| formula | space group | system | theory | max. principal κL (300 K, BTE, r2SCAN) [W/(m·K)] | average lattice thermal conductivity κL at room temperature without isotope scattering (Boltzmann transport equation, r2SCAN) [W/(m·K)] | r2SCAN BTE 4ph share of heat-carrying phonon scattering at room temperature [%] | r2SCAN BTE mean free path Λ50 at 50% thermal conductivity accumulation at room temperature [nm] | aa component of the lattice thermal conductivity tensor at room temperature (BTE with r2SCAN force constants) [W/(m·K)] | lattice contribution to the thermal conductivity along b at room temperature (Boltzmann transport, r2SCAN meta-GGA) [W/(m·K)] |
|---|---|---|---|---|---|---|---|---|---|
| Zn₂CdHgMg₂As₄ | No. 110 | temperature: 300 | DFT-r2SCAN | 0.51 | 0.48 | 18.7 | 44.0 | 0.51 | 0.51 |